Task: estimate the r²SCAN with a full core hole result for an O atom (neighbours Ga at 1.80 Å (which has 4 O), Zn at 1.93 Å (5 O), In at 2.10 Å (6 O)) in amorphous InGaZnO4 (cooled at 270 K/ps) (defect-free, quenched sample 2, 1 eV broadening, energy scale calibrated to ZnO's measured peak) (remark: not checked against measurements; a learned potential made the glass).
Answer: peak cross-section of the O K-edge absorption (1st of 2 peaks) 0.99 Mb and peak cross-section of the O K-edge absorption (2nd of 2 peaks) 0.50 Mb

Task: estimate the r²SCAN with a full core hole result for an O atom (neighbours Zn at 1.93 Å (which has 4 O), Zn at 2.01 Å (4 O), In at 2.17 Å (6 O), In at 2.24 Å (6 O)) in amorphous mixed oxide of indium, gallium and zinc in the atomic proportions 4:2:3 (quenched sample no. 1, free of defects, convolved with a 1 eV broadening function, energies calibrated on the observed peak of ZnO) (remark: not checked against measurements; a learned potential made the glass).
Answer: peak cross-section of the O K-edge absorption (1st of 2 peaks) 0.94 Mb and peak cross-section of the O K-edge absorption (2nd of 2 peaks) 1.01 Mb

Task: estimate the LAK with a full core hole on r²SCAN geometries result for an O atom (neighbours Ga at 1.83 Å (which has 4 O), Zn at 1.92 Å (4 O), Zn at 1.98 Å (4 O)) in amorphous mixed oxide of indium, gallium and zinc in the atomic proportions 1:1:4 (quenched sample no. 2, free of defects, convolved with a 1 eV broadening function, energies calibrated on the observed peak of ZnO) (remark: not checked against measurements; a learned potential made the glass).
Answer: peak cross-section of the O K-edge absorption (1st of 2 peaks) 1.29 Mb and peak cross-section of the O K-edge absorption (2nd of 2 peaks) 0.89 Mb